Simulation summary

Task: estimate the HSE06 ΔSCF on r²SCAN+rVV10 geometries result for a surface Hf atom (bonded to 4 F and 4 O; 2.3 Å below the adsorbate-free surface's top heavy atom) beside intact adsorbed MeOH on monoclinic HfO₂(1̄11) fluorinated to 18.3 F atoms/nm² (coverage 0.76 per nm²) (remark: its lab check passed, but had no case like this; the surface is metastable, as it has a lower form; its calibration, in a metal, may not carry over; a bond of the surface opens; less sure for a transition metal in a compound).
Answer: core-level Hf 4f7/2 binding energy (from the vacuum level of the adsorbate-free surface, calibrated to one measured line) 25.00 eV

Q: What does r²SCAN+rVV10 give for the etch step (*O)2SiF2 + CH2F2(g) → (*O)SiF3 + *OCH2F (CH2F2 breaking the Si-O back bond; once the site has reacted with 1 HF) on α-cristobalite SiO2(101) with 4.9 single silanols per nm² (1.63 nm² cell) (remark: charges from the smooth valence density)?
A: The Bader charge of the reacting Si atom at the transition state is 3.29 e, the Bader charge of the reacting O atom at the transition state is -1.55 e, the Bader charge of the reacting C atom at the transition state is 0.78 e and the Bader charge of the reacting F atom at the transition state is -0.80 e.

Q: What does r²SCAN+rVV10//rev-vdW-DF2 give for the reaction Co(Me-amd)2* → Co(Me-amd)* + Me-amd* on Si-terminated CoSi2(111) (Me-amd: N,N'-dimethylacetamidinate) (remark: this method puts whole depositions too far uphill; may be bound too weakly, as this method favours another spin)?
A: The reaction energy (each species adsorbed separately) is -1.19 eV.

Task: estimate the ωB97M-V/SMD//B3LYP-D4 result for the first transition structure for scission of the Ge-O bond of Ge(OH)₃-OGeH₃, a molecular model of GeO₂, by the F⁻ ion in water (3 further explicit waters, etchant at 1 mol/L, associative path; at this point: Ge-F forms).
Answer: Ge-O Wiberg bond order (bond to the leaving group) 0.74, intrinsic atomic orbital charge on the central Ge 1.74 e, intrinsic atomic orbital charge on the leaving O -0.93 e and Ge-F Wiberg bond order (forming bond) 0.14

Q: What does PBEsol ΔSCF on HSE06 geometries give for a Si atom (bonded to 3 O at 1.61 to 1.65 Å and 1 Si at 2.53 Å; 1.4 Å from the defect's centre; 4.7 Å into the amorphous SiO2 from the interface at the Si face (0001) of 4H-SiC) at an O vacancy (charge 0; 5.4 Å into the amorphous SiO2 from the interface at the Si face (0001) of 4H-SiC) in a stack of nitrided SiO₂ on the (0001) and (000-1) faces of 4H-SiC (remark: atoms' shifts narrowly missed their lab check; one small model of the interface; the frozen core made Si's shifts 12% too large in test molecules)?
A: The core-level Si 2p binding-energy shift (relative to the same atom without the defect) is -0.58 eV, the initial-state part of the Si 2p shift (relative to the same atom without the defect) is -0.04 eV and the final-state (screening) part of the Si 2p shift (relative to the same atom without the defect) is -0.54 eV.

Task: estimate the r²SCAN ΔSCF on r²SCAN+rVV10 geometries result for an N atom (bonded to N, and to 3 Mo of the surface; one of 2 alike) of intact adsorbed N2 on adsorbate-free Mo(110) (coverage 0.89 per nm²) (remark: not checked against measurements).
Answer: core-level N 1s binding-energy shift (relative to N bonded to N in gaseous N2, after adding the adsorbate-free surface's work function) -6.89 eV, initial-state part of the N 1s shift (relative to N bonded to N in gaseous N2, after adding the adsorbate-free surface's work function) -0.21 eV and final-state (screening) part of the N 1s shift (relative to N bonded to N in gaseous N2, after adding the adsorbate-free surface's work function) -6.68 eV

Q: What does harmonic transition-state theory on r²SCAN+rVV10//rev-vdW-DF2 give for the surface reaction HCOOH_ads → CHOH_ads + O_ads on Ru(0001) with 9.8 × 10¹⁴ cm⁻² of preadsorbed CO (1.02 nm² cell) (remark: the same calculation in rev-vdW-DF2 missed its lab check on clean surfaces' barriers)?
A: The log10 of the forward rate constant in s⁻¹ (200 °C) is -3.8, the log10 of the forward rate constant in s⁻¹ (300 °C) is -1.1, the log10 of the forward rate constant in s⁻¹ (400 °C) is 0.8 and the log10 of the backward rate constant in s⁻¹ (300 °C, per site at unit coverages) is -0.5.

Task: estimate the RPBE + dilute-defect thermodynamics result for a v_Pd center in palladium monosilicide (space group Pnma) (remark: the same calculation in r2SCAN missed its lab check on diffusion in compounds).
Answer: effective (Arrhenius) formation energy at 300 °C (stoichiometric crystal) 0.74 eV, effective (Arrhenius) formation energy at 300 °C (0.2 at.% excess Pd) 1.49 eV and effective (Arrhenius) formation energy at 300 °C (0.2 at.% excess Si) 0.11 eV